Simulation summary

We ran GGA-PBE on tetragonal Ga4Sb3Bi (P-4m2) and found that its energy of formation is -0.11 eV per atom.
We ran DFT-LDA on monoclinic In3Cu5O4 (Cm) (remark: doubtful: it includes the strain energy of another functional's geometry) and found that its energy of formation is -0.53 eV per atom.
When CdSnAs2 (Aem2) is calculated with SCAN (remark: doubtful: it includes the strain energy of another functional's geometry), the energy of formation is -0.12 eV per atom. Experiment gives CdSnAs2 (I-42d) a formation enthalpy of -60.7 kJ/mol.
When rhombohedral In6AlN5As2 (R3m) is calculated with PET-OMat-S (machine-learned potential), the energy of formation is 0.06 eV per atom.
We ran GGA-PBEsol on Pt5SnSi (P4/mmm) (remark: doubtful: it includes the strain energy of another functional's geometry) and found that its energy of formation is -0.50 eV per atom.
When tetragonal BiNbSe4 (P-4m2) is calculated with GGA-PBEsol, the energy of formation is -0.32 eV per atom.
When tetragonal Sr2TiSnO6 (I4/m) is calculated with SevenNet-l3i5+D3(BJ) (machine-learned potential), the energy of formation is -2.79 eV per atom.
When a two-dimensional crystal of ordered W0.5Mo0.5S2 is calculated with vdW-DF-cx, the energy of formation is -1.03 eV per atom.